DFT results

Compound	Symmetry	Theory	Remark	net spin moment [μB per atom]
Co4 Ga11 Mn9	C2/m	r2SCAN meta-GGA	the magnetic order is undecided	0.00
B2 Ba3 O12 Ti3	P-62m	HSE06 hybrid DFT	-	0.00